Calculations on a sheet of W2S3Se (Cm) (3 layers) with MACE-MPA-0+D3(BJ) (machine-learned potential) yield a cleaving energy of 0.53 J/m^2.
Calculations on W at the Ta position in TaNb2N3 (Amm2) (on 1 of 5 sublattice sites) with PET-OMAD-S (machine-learned potential) yield a ΔE_sub of 1.64 eV.
With HSE06, we obtain for a neutral Si-on-C antisite in 2H-SiC (P63mc) (under +1.5% of biaxial strain in the (0001) plane, 36-atom cell) a theoretical widest band gap in the vicinity of the Fermi level of 2.667 eV and a theoretical electronic gap between occupied and empty levels of 2.667 eV. In the lab, undoped SiC (2H, P63mc) shows a band gap of 3.33 eV (indirect, exciton gap).
Calculations on CuAlSSe (Cc) with PW91 (remark: doubtful: it includes the strain energy of another functional's geometry) yield a ΔE_f of -0.75 eV per atom.
Calculations on In3Al2N2As3 (Cm) with LAK (remark: doubtful: it includes the strain energy of another functional's geometry) yield a ΔE_f of -0.37 eV per atom.
With PBEsol, we obtain for a MgBC(11-20) slab (P-6m2) (d_slab = 8.5 Å) a theoretical band gap E_g of 0.00 eV.
Calculations on a SnGe3(11-20) slab (R3m) (6.4-Å-thick slab passivated with hydrogen) with PET-MAD-S 1.6 (machine-learned potential) yield an excess energy per unit surface area vs. the bulk and free H2 molecules of 0.437 J/m^2.
Calculations on RuCuAl4 (I422) with PBEsol yield a cell length a of 5.945 Å and a cell parameter along the c axis of 5.113 Å.